{"formula": "α-SiO₂ (quartz) (101̄0) with 7.6 vicinal Si–OH per nm²", "case": "etch step (*O)Si(OH)3 + H2O(g) → *OH + Si(OH)4(g) (H2O breaking the last Si-O back bond, with a neighbouring group of the surface as the proton's relay; once the site has reacted with 2 H2O), cell area 1.31 nm²", "xc": "r2SCAN+rVV10", "Si-O distance at the transition state (a bond that the reaction forms) [Å]": 1.84, "O-H bond length at the saddle point, shorter of two new bonds [Å]": 1.03, "transition-state O-H distance, longer of the two bonds made [Å]": 1.20, "transition-state O-H bond length, shorter of the two bonds broken [Å]": 1.20, "transition-state O-H bond length, longer of the two bonds broken [Å]": 1.58, "silicon–oxygen separation in the transition state for the bond that breaks [Å]": 1.86}